rev-vdW-DF2 run on RhCl3 on Cl-precovered Rh(111) (6.0 Cl/nm²), periodic surface cell of 1.01 square nanometres (remark: an adsorbed state may be short-lived) finished: adsorbate net charge from Bader charge analysis = -0.46 e, ΔΦ_ads = 0.62 eV, ω_max of the adsorbate (harmonic) = 347 cm-1
DFT (r2SCAN) run on SiC (space group P6_3mc), He_i at the 90° Si-core Shockley partial in the basal plane, 4H polytype, Burgers vector 1/3⟨1-100⟩, line along ⟨11-20⟩, glide plane (0001), core structure: glide set, with the single-period reconstruction, one defect per 12.3 Å of line finished: d_NN(He) at the dislocation core, q = 0 = 2.13 Å, Löwdin atomic charge of He at the dislocation core (defect charge state 0) = 0.09 e, distance of the lowest-energy site from the dislocation core centre, charge state 0 = 2.5 Å, excess Voronoi volume of its most stable site in the clean dislocation core, for charge state 0 = 2.9 %
rev-vdW-DF2//r2SCAN+rVV10 run on clean GaAs(110) surface, etch step *AsH2 + *AsH → *As + AsH3(g) (AsH3 forming from AsH2 and a neighbouring AsH; once the site has reacted with 3 HCl), lateral cell size: 1.35 nm² (remark: not checked against measurements; a better way to the gas may need less; the initial surface may have a lower form) finished: effective activation energy E_a,eff (largest rise from any state to any subsequent state, desorption included) = 1.52 eV
HSE06 (partly with r2SCAN force constants) + T-matrix and Boltzmann transport run on rutile SnO2 (space group P4_2/mnm), oxygen-site carbon, charge state -1, 1 unpaired electron, free-carrier scattering neglected, defect concentration 1 × 10²⁰ cm⁻³ (remark: the same calculation in r2SCAN missed its lab check on dopants that give free carriers; the defect's scattering is probably a little low; leaves out scattering by the defect's spin or reorientation) finished: mean phonon-defect scattering rate at 1.5 THz (force-constant perturbation only) = 0.24 ns⁻¹, mean phonon-defect scattering rate at 2 THz (force-constant perturbation only) = 0.82 ns⁻¹, mean phonon-defect scattering rate at 3 THz (force-constant perturbation only) = 8.8 ns⁻¹, mean phonon-defect scattering rate at 4 THz (force-constant perturbation only) = 25 ns⁻¹, mean phonon-defect scattering rate at 6 THz (force-constant perturbation only) = 27 ns⁻¹, mean phonon-defect scattering rate at 8 THz (force-constant perturbation only) = 56 ns⁻¹
r2SCAN with HSE06 band edges run on Dy2O3 (space group Ia-3), Ru on Dy's site, on the 8a site with 6 O neighbours at a mean 2.28 Å, in the growth that favours it most, with chemical potentials relative to the elements of 0 eV for Ru and -6.49 eV for Dy (remark: the guest's 4f shell is frozen; not checked against measurements) finished: defect formation energy with E_F halfway between the VBM and CBM = 1.42 eV
G0W0@ωB97X-D3(BJ)//ωB97X-D3(BJ) run on gaseous YH(OEt)2, name: diethoxohydridoyttrium (remark: not checked against measurements) finished: vertical ionization energy from occupied level 13 (counted from the HOMO, degenerate levels as one) = 32.7 eV
PBEsol on HSE06 geometries run on o-HfO2 (space group Pca2_1), aluminum–aluminum complex (Al(Hf)–Al(Hf)), charge -1, spin 1/2, about C1 symmetry, nucleus: Al with 6 O at 1.86 to 2.03 Å, part of the defect, 1.86 Å from the atom with the most spin (remark: this charge is never the stable one; the electron may be partly the host's own) finished: aluminum-27 nuclear quadrupole coupling eQV_zz/h = -6.68 MHz, spin-up minus spin-down electron count in the atom's Voronoi cell = -0.007 electrons
TASK on r2SCAN+rVV10 geometries run on 2H-WSe2 (P63/mmc) with Sn on 4.17% of the W sites (6.7×10²⁰ cm⁻³), bulk layered crystal, periodic array of neutral dopants, at the undoped r2SCAN+rVV10 lattice, site symmetry -6m2, no spin-orbit coupling (remark: not checked against measurements; another form is close in energy, and other methods may prefer it) finished: shift on doping of the fourth-lowest level into which the conduction band edge splits (majority spin) = 0.179 eV, spectral weight of the fourth-lowest level into which the conduction band edge splits (majority spin) = 21 %, shift on doping of the fifth-lowest level into which the conduction band edge splits (majority spin) = 0.295 eV, spectral weight of the fifth-lowest level into which the conduction band edge splits (majority spin) = 8 %
hybrid DFT (HSE06) run on 3R-MoS2 (space group R3m), sulfur-site chlorine, at the 3a Wyckoff position with 3 Mo nearest neighbours, average distance 2.40 Å (remark: unreliable, as a larger cell changes the relaxation energy greatly; this method missed its lab check on levels) finished: reorganization energy for hole capture by the q = 0 defect = 0.19 eV
BEEF-vdW on rescaled rev-vdW-DF2 geometries run on Ag substituting for one Ni atom at a depth of 5.0 Å in Ni/Si-terminated NiSi(010), lattice constants ordered b < a < c (remark: the same calculation in rev-vdW-DF2 missed its lab check on pure metals) finished: Ag-for-Ni substitutional energy E_subst (reference states: pure solid Ag, pure ferromagnetic solid Ni) = 2.50 eV
harmonic transition-state theory on optB88-vdW//rev-vdW-DF2 run on RhCl(CO)2* → Rh(CO)2* + Cl* on Al/Rh-terminated RhAl(110) with 5.9 Cl per nm² already adsorbed, periodic surface cell of 1.01 square nanometres (remark: the same calculation in rev-vdW-DF2 missed its lab check on clean surfaces' barriers; the saddle has no imaginary mode on a rigid slab; may be too fast, as any rise to the separated fragments isn't counted) finished: log10 of the unblocked reaction probability per gas-surface encounter at 300 °C (no blocking by the layer) = 0.0
HISS run on alpha-Al2O3, aluminum-site rhenium, spin state with total moment 1 μB for defect charge -3 and 0 μB for defect charge -4 (remark: one charge is never the lowest (negative U); an unsure charge correction; such values missed their lab check) finished: lattice relaxation energy in charge state -3, starting from the relaxed structure of charge state -4 = 1.40 eV, dimensionless Huang–Rhys coupling constant S for the defect relaxing in charge state -3 from its charge -4 geometry = 37, effective vibrational energy ħΩ of the charge -3 state along the -3/-4 configuration coordinate = 30 meV, lattice relaxation energy in charge state -4, starting from the relaxed structure of charge state -3 = 1.29 eV, dimensionless Huang–Rhys coupling constant S for the defect relaxing in charge state -4 from its charge -3 geometry = 27, effective vibrational energy ħΩ of the charge -4 state along the -3/-4 configuration coordinate = 38 meV
DFT (r2SCAN) run on interstitially incorporated La in amorphous In2O3, charge state q = +3, lowest-energy site per supercell, averaged over supercells (remark: this method missed its lab check; a learned potential made the glass) finished: nearest-neighbor distance of La = 2.30 Å
DFT (r2SCAN) run on interstitial H at the metastable form of the coincidence interface of RuAl(110) with O-terminated α-quartz SiO2(0001), one impurity atom per 1.26 nm², near-coincidence match of 10:6 surface cells, in-plane rotation 0°, misfit accommodated by straining SiO2 1.1% and -1% (remark: this method missed its lab check; an idealized interface, with no sites tried inside the SiO2; the partner has distorted; the clean interface may be only metastable; may not be fully relaxed; the host has moments that may be an artifact; the interface was relaxed in a higher electronic state; the fracture surfaces are metastable; the conductor would break within itself first; the bare oxygen-rich face may have a lower form) finished: change in ideal work of separation per segregant atom, Rice-Wang thermodynamic model, segregant on the RuAl fracture surface (negative if embrittling) = -0.09 eV, ΔW_sep (solute on the RuAl fracture surface) = -0.01 J m⁻²
r2SCAN on HSE06 geometries run on GaN, interstitial molybdenum atom, charge +1, spin 1/2, about C3v symmetry, nucleus: Ga with 4 N at 1.92 to 2.00 Å and 1 Mo at 2.69 Å, 2.69 Å from the atom with the most spin, mean of 3 alike finished: spin-up minus spin-down electron count in the atom's Voronoi cell = 0.004 electrons
hybrid DFT (HSE06) run on monoclinic ZrO2 (space group P21/c), Al on Zr's site next to interstitial F, charge -1, spin 1/2, about C1 symmetry, nucleus: Zr with 8 O at 2.05 to 2.36 Å, 2.23 Å from the atom with the most spin (remark: this charge is never the stable one; the isotropic part is numerically unsure by about 3 MHz; the isotropic part lacks core polarization) finished: zirconium-91 principal hyperfine coupling (smallest in magnitude) = 12.8 MHz, ⁹¹Zr principal hyperfine coupling constant of intermediate magnitude = 13.3 MHz, largest-magnitude principal value of the ⁹¹Zr hyperfine tensor = 14.3 MHz
DFT (PBEsol) run on hydroxylated (101) face of α-cristobalite SiO2 with 4.9 OH nm⁻² present as single silanols, band of the bend of SiH bonded to two N and O (mixed with the torsion of OH bonded to Si; the lower in wavenumber of 2 such; one mode per cell) at the reacting site after the step Hf-O-H* + SiH(NMe2)3 → Hf-O-SiH(NMe2)2* + HNMe2 (earlier: HfCl4 binds at O-H and loses Cl as HCl, then H2O replaces the grafted group's Cl with OH, releasing HCl (three times)), slab model with a cell area of 1.6 nm² (remark: such values missed their lab check in r2SCAN+rVV10; the product may have lower forms) finished: harmonic frequency = 758 cm-1
r2SCAN with HSE06 band edges + a polaron self-interaction correction run on ordered Mg0.125Zn0.875Se (space group F-43m), magnesium-site potassium, ordered phase of the alloy (remark: such peaks were too low in GaN; this method missed its lab check on levels) finished: luminescence peak if a centre of charge 0 captures an electron radiatively = 1.25 eV
HISS run on a regular Si-Si bond near the interface of SiO2 on Si0.5Ge0.5(001) strained to Si, 1.5 Å into the Si0.5Ge0.5 from interface 1, at a site bonded to 1 Ge + 1 O + 2 Si (remark: one site in one model; shallow levels aren't counted) finished: charge state stable throughout the band gap of Si0.5Ge0.5 = 0.00 e
DFT (r2SCAN) run on amorphous In-Ga-Zn-O (In:Ga:Zn = 1:4:1), O atom (bonded to 1 In, 1 Ga and 1 Zn; 3.51 Å from the defect) at an O vacancy holding two H (charge +2; as one H on metal and a hydroxyl; the missing O was bonded to 2 Ga and 1 Zn; nearest metals Ga at 1.9 Å, Ga at 2.2 Å, Zn at 2.6 Å, Ga at 3.0 Å and Ga at 3.6 Å) (remark: not checked against measurements; a learned potential made the glass; without the cell's charged background, about 0.2 eV higher per unit of positive charge; with the core hole its sign may differ) finished: O 1s binding energy shift in the initial-state approximation, relative to the O mean in the pristine film = -0.22 eV, change in the atom's initial-state O 1s binding energy on introducing the defect = 0.02 eV
DFT (PBEsol) run on lone Mg adatom on stepped Ru(0001) at the B step (triangular microfacet) (remark: the same calculation in r2SCAN+rVV10 missed its lab check on metal adatoms) finished: E_ads(step foot) relative to the gas-phase atom (negative = exothermic) = -3.009 eV
DFT (r2SCAN) run on Mo2C (space group Pbcn), vacancy-mediated migration of sodium, on the Mo site, paired with a V_Mo, axes a < c < b finished: QTAIM (Bader) net atomic charge of Na at the saddle point = 0.77 e, Na magnetic moment at the saddle point = 0 Bohr magnetons, relaxation volume at the saddle point = 1.3 Å^3, closest Na-C contact in the saddle-point configuration = 2.21 Å, closest Na-Mo contact in the saddle-point configuration = 2.80 Å
DFT (PBEsol) run on Sb monomer on Au(100) (remark: the same calculation in r2SCAN+rVV10 missed its lab check on barriers) finished: E_d (hopping, easiest direction) = 0.967 eV
binary-encounter-Bethe (BEB) theory on G0W0 levels//ωB97X-D3(BJ) run on gaseous COBr2, name: carbonyl bromide (remark: this method missed its lab check) finished: peak value of the total electron ionisation cross-section Q_ion = 11.0 Å²